Simulation summary

crystal & symmetry & system & theory & remark & result \\
\hline
tetragonal NdMnGeH (001) & P4/nmm & top layer half a layer of H, then Nd & r²SCAN & 4f moments left out & site-projected magnetic moment of the outermost Mn atoms 3.75 Bohr magnetons \\
orthorhombic Ba₂InGaO₅ & Imma & Si_{Ga} & HSE & - & (0/+) donor level above the valence band 2.89 eV; (0/+) donor level below the conduction band 0.01 eV \\
tetragonal La₂RuRh₃Si₄ & P-4m2 & neutral V_{La}, lanthanum chemical potential at its upper limit & r²SCAN & - & unrelaxed defect formation energy 4.36 eV; total magnetic moment change ΔM 0.0 Bohr magnetons \\
cubic ordered ZnTe₀.₂₅Se₀.₇₅ & P-43m & Teᵢ & HSE & - & luminescence band width at 300 K for capture of an electron by the defect with charge +1 0.29 eV \\
Bi6WO12 & R-3 & (14-50) surface, ending in 2 Bi (out of Bi6WO4) over 2 O, 2 O, Bi4WO4 (out of Bi6WO4) and 2 O & r²SCAN & - & scalar surface stress ½ Tr f (positive if tensile) 0.4 N/m \\
rhombohedral SrLaAsSe & R3m & V_{As} & r²SCAN+rVV10 with HSE06 band edges & further charges may be stable & zero-phonon transition energy for electron capture by the q = +3 defect 1.11 eV; Franck–Condon shift for electron capture at charge +3 0.35 eV; average phonon energy for electron capture in charge state +3 16 meV; lower-bound Huang-Rhys factor for capture of an electron by the defect with charge +3 21.6; classical electron capture barrier for charge state +3 0.41 eV; luminescence band maximum for radiative capture of an electron by the defect with charge +3 0.76 eV \\
tetragonal BaAgSeF & P4/nmm & Fᵢ, Δμ at the growth limit of lowest defect ΔH_f & r²SCAN with HSE06 band edges & - & E_f(q = +1, E_F = E_VBM) 2.20 eV; E_f(q = 0, E_F = E_VBM) 1.52 eV; E_f(q = -1, E_F = E_VBM) 2.71 eV \\
wurtzite GaP & P63mc & P vacancy & r²SCAN with HSE06 band edges & further charges may be stable & zero-phonon transition energy for electron capture by the q = +1 defect 1.10 eV; Franck–Condon shift for electron capture at charge +1 0.33 eV; average phonon energy for electron capture in charge state +1 19 meV; lower-bound Huang-Rhys factor for capture of an electron by the defect with charge +1 17.8; classical electron capture barrier for charge state +1 0.44 eV; luminescence band maximum for radiative capture of an electron by the defect with charge +1 0.76 eV \\